Computed values

m-HfO₂, O vacancy next to a Sn atom occupying a Hf lattice site, O site in a shell of 3 Hf, mean radius 2.08 Å, charge states +2 and +1 with net moments of 0 μB and 1 μB respectively, the +2 state being metastable
functional: DD-r²SCAN + one-dimensional multiphonon theory with HSE06 coupling
remark: one charge is never the lowest (negative U); from an extrapolated curve; other routes probably dominate; depends on where the coupling is taken; such values missed their lab check badly, and real capture can be far faster
direct NMP electron capture cross section, 300 K, charge state +2: 6.6e-20 cm²

bare Ru(0001), intact adsorbed TaF5, coverage 0.99 per nm²
functional: r²SCAN on r²SCAN+rVV10 geometries
surface work function in the presence of the adsorbate: 5.81 eV

otherwise hydrogen-covered InN(0001) surface, reaction NH2* + H* → NH* + H2(g) (elimination from an adsorbed fragment; the group's H leaves with the other site's H) at two neighbouring top atoms (In-NH2 and In-H), 0.75 ML H coverage, 1.30 nm² surface cell
functional: rev-vdW-DF2//r²SCAN+rVV10
remark: not checked against measurements; the surface rearranged as it relaxed
energy change of reaction, final state = separated products: 1.08 eV
ΔE_r to the adsorbed product state, prior to desorption: 1.00 eV
E_des (product): 0.08 eV

amorphous Al2O3 with 7.2 OH per nm², intact adsorbed PH3, coverage 0.90 per nm²
functional: r²SCAN on r²SCAN+rVV10 geometries
remark: one small patch, and a learned potential made the glass; the surface is metastable, as it has a lower form
vacuum level with the adsorbate relative to that of the adsorbate-free surface: -0.49 eV